Calculated properties

crystal	space group	case	theory	Bader charge of Sc [e]	magnetic moment of Sc [μB]	relaxation volume [Å³]	shortest Sc-Ni distance [Å]	shortest Sc-Al distance [Å]
Ni2Al3	P-3m1, #164	substitutional Sc on the Al site, lowest-energy inequivalent site	r2SCAN	1.49	0	7.9	2.49	2.93